{"compound": "hydroxylated α-cristobalite SiO₂(101) (single silanols, 4.9 OH/nm²)", "system": "band of the bend of OH bonded to Hf and Si (one mode per cell) at the reacting site after the step O-HfBr3* + H2O → O-HfBr2(OH)* + HBr (earlier: HfBr4 binds at O-H and loses Br as HBr), 1.6 nm² surface cell", "method": "rev-vdW-DF2", "remark": "such values missed their lab check in r2SCAN+rVV10; the product may have lower forms", "harmonic frequency [cm^-1]": 955}
{"compound": "β-Si₃N₄(0001) covered with NH₂ (6.0 nm⁻²) and NH (6.0 nm⁻²)", "system": "band of the scissor of NH2 bonded to Si (one mode per cell) at the reacting site before the step N-H* + SiHCl3 → N-SiHCl2* + HCl, 1.5 nm² surface cell", "method": "GGA-PBEsol", "remark": "such values missed their lab check in r2SCAN+rVV10", "harmonic frequency [cm^-1]": 1442}
{"compound": "adsorbate-free (1̄11) face of monoclinic-phase HfO₂", "system": "band of the rock of CH3 bonded to Si (the highest in wavenumber of 3 such; 2 modes per cell) at the reacting site after the step SiMe2(NMe2)2 → SiMe2(NMe2)* + NMe2*, 1.3 nm² surface cell", "method": "rev-vdW-DF2", "remark": "such values missed their lab check in r2SCAN+rVV10; the product may have lower forms", "intensity-weighted mean harmonic frequency [cm^-1]": 819}